Calculated properties

Within DFT-PBE, Li₂IrOsO₆ (space group R3̄) (under biaxial strain of -3% in the (0001) plane, other dimensions fixed) is found to have an average nearest-neighbor distance ⟨dNN⟩ of 1.868 angstrom, a shortest Os–X distance (X in the first shell) of 1.916 angstrom and a maximum first-shell Os–neighbour separation r_max of 1.916 angstrom.